Calculated properties

Q: What does scalar-relativistic CCSD(T) give for a neutral Be atom interacting with a neutral Se atom in vacuum (lowest-lying state found, central collision (b = 0), energy in the centre-of-mass frame) (remark: not checked against measurements)?
A: The distance of closest approach at 1 eV is 1.446 Å, the distance of closest approach at 3 eV is 1.374 Å, the distance of closest approach at 10 eV is 1.218 Å, the distance of closest approach at 30 eV is 0.996 Å, the distance of closest approach at 100 eV is 0.716 Å and the distance of closest approach at 300 eV is 0.511 Å.

Task: estimate the scalar-relativistic r2SCAN result for a neutral V atom interacting with a neutral Hf atom in vacuum (lowest-lying state found, central collision (b = 0), energy in the centre-of-mass frame) (remark: not checked against measurements).
Answer: distance of closest approach at 300 eV 0.832 Å, distance of closest approach at 1000 eV 0.619 Å and distance of closest approach at 3000 eV 0.4452 Å

Q: What does scalar-relativistic PBE0 give for a neutral I atom interacting with a neutral Tl atom in vacuum (lowest-lying state found, central collision (b = 0), energy in the centre-of-mass frame) (remark: not checked against measurements; lacks spin-orbit coupling, which matters here)?
A: The distance of closest approach at 1 eV is 2.104 Å, the distance of closest approach at 3 eV is 2.018 Å, the distance of closest approach at 10 eV is 1.834 Å, the distance of closest approach at 30 eV is 1.594 Å and the distance of closest approach at 100 eV is 1.303 Å.

Task: estimate the scalar-relativistic MP2 result for a neutral Sc atom interacting with a neutral Zn atom in vacuum (lowest-lying state found, central collision (b = 0), energy in the centre-of-mass frame) (remark: not checked against measurements).
Answer: distance of closest approach at 1000 eV 0.519 Å and distance of closest approach at 3000 eV 0.3538 Å

Task: estimate the scalar-relativistic r2SCAN result for an isolated pair of neutral Na and Ge atoms (lowest electronic state found, head-on collision, by centre-of-mass energy) (remark: not checked against measurements).
Answer: distance of closest approach at 1 eV 1.910 Å, distance of closest approach at 3 eV 1.740 Å, distance of closest approach at 10 eV 1.441 Å, distance of closest approach at 30 eV 1.146 Å, distance of closest approach at 100 eV 0.880 Å and distance of closest approach at 300 eV 0.665 Å

Q: What does scalar-relativistic Hartree-Fock give for an isolated pair of neutral Ge and Y atoms (lowest electronic state found, head-on collision, by centre-of-mass energy) (remark: not checked against measurements)?
A: The distance of closest approach at 1000 eV is 0.615 Å and the distance of closest approach at 3000 eV is 0.433 Å.

Q: What does scalar-relativistic ωB97M-V give for a neutral Si atom interacting with a neutral Cd atom in vacuum (lowest-lying state found, central collision (b = 0), energy in the centre-of-mass frame) (remark: not checked against measurements)?
A: The distance of closest approach at 1 eV is 1.995 Å, the distance of closest approach at 3 eV is 1.826 Å, the distance of closest approach at 10 eV is 1.566 Å, the distance of closest approach at 30 eV is 1.295 Å, the distance of closest approach at 100 eV is 1.016 Å and the distance of closest approach at 300 eV is 0.786 Å.

Task: estimate the scalar-relativistic PBE0 result for a neutral He atom interacting with a neutral Pb atom in vacuum (lowest-lying state found, central collision (b = 0), energy in the centre-of-mass frame) (remark: not checked against measurements).
Answer: distance of closest approach at 300 eV 0.4948 Å, distance of closest approach at 1000 eV 0.3131 Å and distance of closest approach at 3000 eV 0.1894 Å

Q: What does scalar-relativistic PBE0 give for a neutral Os atom interacting with a neutral Bi atom in vacuum (lowest-lying state found, central collision (b = 0), energy in the centre-of-mass frame) (remark: not checked against measurements; lacks spin-orbit coupling, which matters here)?
A: The distance of closest approach at 1 eV is 2.022 Å, the distance of closest approach at 3 eV is 1.942 Å, the distance of closest approach at 10 eV is 1.788 Å, the distance of closest approach at 30 eV is 1.583 Å and the distance of closest approach at 100 eV is 1.306 Å.

Q: What does scalar-relativistic PBE0 give for a neutral Ne atom interacting with a neutral Xe atom in vacuum (lowest-lying state found, central collision (b = 0), energy in the centre-of-mass frame) (remark: the same calculation in r2SCAN missed its lab check on noble gases' repulsion below 80 eV)?
A: The distance of closest approach at 1000 eV is 0.508 Å and the distance of closest approach at 3000 eV is 0.3375 Å.

Q: What does scalar-relativistic r2SCAN give for a neutral He atom interacting with a neutral Hg atom in vacuum (lowest-lying state found, central collision (b = 0), energy in the centre-of-mass frame) (remark: not checked against measurements)?
A: The distance of closest approach at 1000 eV is 0.3083 Å and the distance of closest approach at 3000 eV is 0.1874 Å.

Q: What does scalar-relativistic CCSD(T) give for a neutral Kr atom interacting with a neutral Au atom in vacuum (lowest-lying state found, central collision (b = 0), energy in the centre-of-mass frame) (remark: not checked against measurements)?
A: The distance of closest approach at 1 eV is 2.281 Å, the distance of closest approach at 3 eV is 2.019 Å, the distance of closest approach at 10 eV is 1.738 Å, the distance of closest approach at 30 eV is 1.479 Å, the distance of closest approach at 100 eV is 1.195 Å and the distance of closest approach at 300 eV is 0.954 Å.

Task: estimate the scalar-relativistic r2SCAN result for a neutral Ge atom interacting with a neutral Ba atom in vacuum (lowest-lying state found, central collision (b = 0), energy in the centre-of-mass frame) (remark: not checked against measurements).
Answer: distance of closest approach at 1 eV 2.092 Å, distance of closest approach at 3 eV 1.960 Å, distance of closest approach at 10 eV 1.738 Å, distance of closest approach at 30 eV 1.484 Å, distance of closest approach at 100 eV 1.177 Å and distance of closest approach at 300 eV 0.911 Å

Q: What does scalar-relativistic CCSD(T) give for a neutral Co atom interacting with a neutral Mo atom in vacuum (lowest-lying state found, central collision (b = 0), energy in the centre-of-mass frame) (remark: not checked against measurements)?
A: The distance of closest approach at 3000 eV is 0.4202 Å.

Task: estimate the scalar-relativistic PBE0 result for a neutral Mg atom interacting with a neutral Mo atom in vacuum (lowest-lying state found, central collision (b = 0), energy in the centre-of-mass frame) (remark: not checked against measurements).
Answer: distance of closest approach at 1000 eV 0.501 Å and distance of closest approach at 3000 eV 0.3297 Å

Q: What does scalar-relativistic CCSD(T) give for a neutral Ni atom interacting with a neutral Ge atom in vacuum (lowest-lying state found, central collision (b = 0), energy in the centre-of-mass frame) (remark: not checked against measurements; less sure, as one determinant describes the pair poorly)?
A: The distance of closest approach at 100 eV is 0.991 Å.

Task: estimate the scalar-relativistic Hartree-Fock result for an isolated pair of neutral Mn atoms (lowest electronic state found, head-on collision, by centre-of-mass energy) (remark: not checked against measurements).
Answer: distance of closest approach at 3000 eV 0.3504 Å

Task: estimate the scalar-relativistic MP2 result for a neutral P atom interacting with a neutral Cl atom in vacuum (lowest-lying state found, central collision (b = 0), energy in the centre-of-mass frame) (remark: not checked against measurements).
Answer: distance of closest approach at 1000 eV 0.4284 Å and distance of closest approach at 3000 eV 0.2632 Å

Task: estimate the scalar-relativistic ωB97M-V result for an isolated pair of neutral Mo and Ba atoms (lowest electronic state found, head-on collision, by centre-of-mass energy) (remark: not checked against measurements).
Answer: distance of closest approach at 1000 eV 0.713 Å and distance of closest approach at 3000 eV 0.513 Å

Task: estimate the scalar-relativistic Hartree-Fock result for a neutral Cu atom interacting with a neutral Cd atom in vacuum (lowest-lying state found, central collision (b = 0), energy in the centre-of-mass frame) (remark: not checked against measurements).
Answer: distance of closest approach at 1 eV 2.205 Å, distance of closest approach at 3 eV 1.933 Å, distance of closest approach at 10 eV 1.640 Å, distance of closest approach at 30 eV 1.381 Å, distance of closest approach at 100 eV 1.105 Å and distance of closest approach at 300 eV 0.854 Å

Task: estimate the scalar-relativistic ωB97M-V result for a neutral He atom interacting with a neutral Na atom in vacuum (lowest-lying state found, central collision (b = 0), energy in the centre-of-mass frame) (remark: not checked against measurements).
Answer: distance of closest approach at 1000 eV 0.1461 Å and distance of closest approach at 3000 eV 0.0699 Å

Q: What does scalar-relativistic r2SCAN give for a neutral F atom interacting with a neutral Cu atom in vacuum (lowest-lying state found, central collision (b = 0), energy in the centre-of-mass frame) (remark: not checked against measurements)?
A: The distance of closest approach at 1 eV is 1.297 Å, the distance of closest approach at 3 eV is 1.251 Å, the distance of closest approach at 10 eV is 1.147 Å, the distance of closest approach at 30 eV is 0.995 Å, the distance of closest approach at 100 eV is 0.781 Å and the distance of closest approach at 300 eV is 0.579 Å.

Task: estimate the scalar-relativistic LDA result for a neutral O atom interacting with a neutral Zn atom in vacuum (lowest-lying state found, central collision (b = 0), energy in the centre-of-mass frame) (remark: not checked against measurements).
Answer: distance of closest approach at 1 eV 1.314 Å, distance of closest approach at 3 eV 1.259 Å, distance of closest approach at 10 eV 1.143 Å, distance of closest approach at 30 eV 0.982 Å, distance of closest approach at 100 eV 0.763 Å and distance of closest approach at 300 eV 0.566 Å

Q: What does scalar-relativistic r2SCAN give for an isolated pair of neutral F and Sc atoms (lowest electronic state found, head-on collision, by centre-of-mass energy) (remark: not checked against measurements)?
A: The distance of closest approach at 1000 eV is 0.376 Å and the distance of closest approach at 3000 eV is 0.2308 Å.